RPBE run on Au/Mg(0001) (single adatom) (remark: the same calculation in r2SCAN+rVV10 missed its lab check on metal adatoms) finished: energy of adsorption from the free atom (negative for stable adsorption) = -2.965 eV
rev-vdW-DF2 run on a-InGaZnO4 with 6.9 surface OH sites per nm², band of the twist of CH2 bonded to C and N (mixed with the rock of CH3 bonded to C; the lower in wavenumber of 2 such; one mode per cell) at the reacting site before the step O-H* + O-SiH2(NEt2)* → (O)2SiH2* + HNEt2 (earlier: SiH2(NEt2)2 binds at O-H and loses NEt2 as HNEt2), A_cell = 1.2 nm² (remark: such values missed their lab check in r2SCAN+rVV10; one small patch, and a learned potential made the glass) finished: harmonic frequency ω = 1277 1/cm
HSE06-D3(BJ)//r2SCAN+rVV10 run on hydroxylated β-Ga2O3(010) bearing 5.8 terminal and 5.8 bridging OH groups per nm², reaction O-H* + SiH2Cl2 → O-SiH2Cl* + HCl (first ligand exchange), lateral cell size 1.37 nm² (remark: r2SCAN+rVV10 missed its lab check on barriers; a higher saddle may lie on the way; a lower path may exist; other bonds change too) finished: activation barrier from an intermediate = 1.17 eV, relative energy of the TS (separated reactants = 0) = -0.23 eV, reverse activation energy from an intermediate = 1.47 eV, overall E_a (max. rise from any state to a later state, incl. desorption) = 1.45 eV
r2SCAN+rVV10 run on Si0.5Ge0.5(100)-(2×1), with one Cl on each dimer atom, etch step (*Ge)(*Si)(*SiCl)GeCl + H(g) → (*Si)(*SiCl)GeHCl + *Ge• (H• breaking the Ge-Ge back bond), at a site with one Ge that starts bonded to Cl at 2.16, Si at 2.40, Si at 2.47 and Ge at 2.44 Å, whose 2.44 Å bond breaks, 1.22 nm² cell (remark: its k-points omit Γ, so the gap may be too wide; one random arrangement of the alloy) finished: position of the slab's highest filled level prior to reaction, with the vacuum level set to zero = -6.30 eV, lowest unoccupied level of the slab relative to the vacuum level before reaction = -4.82 eV
HSE06 on r2SCAN geometries run on amorphous In-Ga-Zn oxide (In:Ga:Zn = 2:1:2), Zn atom (bonded to 5 O; 3.69 Å from the defect) at an O vacancy (charge 0; the missing O was bonded to 1 Ga and 3 Zn; nearest metals Zn at 1.2 Å, Ga at 1.9 Å, Zn at 2.3 Å, Zn at 2.6 Å and Zn at 3.6 Å) (remark: such values missed their lab check; a learned potential made the glass) finished: zinc-67 quadrupolar coupling C_Q = 4.2 MHz
DFT-r2SCAN run on TaSi2 [No. 180], O interstitial migration, highest saddle point for diffusion in the (001) plane, O coordinated by 2 Si and 1 Ta (remark: rough, from a coarse k-mesh) finished: defect relaxation volume = 10.6 Å3
DFT-PBEsol run on BAs [No. 216], uniaxial tension along [100] superimposed on a constant hydrostatic tensile stress of 2 GPa, other stress components relaxed, stress and strain relative to the hydrostatic state finished: Cauchy stress at 1% tensile strain = 2.44 GPa, Cauchy stress at 2.5% tensile strain = 6.11 GPa, Cauchy stress at 5% tensile strain = 12.2 GPa, Cauchy stress at 7.5% tensile strain = 18.0 GPa, Cauchy stress at 10% tensile strain = 23.6 GPa, Cauchy stress at 12.5% tensile strain = 28.8 GPa
HISS run on an O vacancy with added 2 H near the interface of HfO2 on Ge(001), 0.4 Å into the amorphous HfO2 from interface 1, the upper (001) face of Ge against HfO2 (remark: one site in one model; one charge is only metastable; the passivant doesn't stay bonded at the defect; includes a wider rearrangement of the stack; the same calculation in HSE06 missed its lab check) finished: E_t − E_v (+2/+1), Ge = 1.23 eV